formula; space group; system; theory; remark; A_iso(¹¹⁵In) [MHz]; axial component of the ¹¹⁵In hyperfine tensor, (A∥ − a_iso)/2 [MHz]
bixbyite In2O3; Ia-3; interstitial N, charge +2, spin 1/2, about C1 symmetry, nucleus: In with 5 O at 2.08 to 2.20 Å, 3.49 Å from the atom with the most spin; r²SCAN on HSE06 geometries; the isotropic part lacks core polarization; 15.5; 1.71
zinc-blende InP; F-43m; N on P's site next to P on In's site, charge +1, spin 1/2, about C3v symmetry, nucleus: In with 4 P at 2.55 to 2.56 Å, 4.43 Å from the atom with the most spin, mean of 3 alike; DD-PBE0 on HSE06 geometries; "this charge is never the stable one; the isotropic part lacks core polarization"; -8.24; -0.27
InGaZnO4; P2/m; Sn on Ga's site next to Zn on Ga's site, Ga and Zn ordered in rows, charge +1, spin 1/2, about C1 symmetry, nucleus: In with 6 O at 2.15 to 2.23 Å, 4.64 Å from the atom with the most spin; DFT-HSE06; the isotropic part lacks core polarization; -17.7; 0.44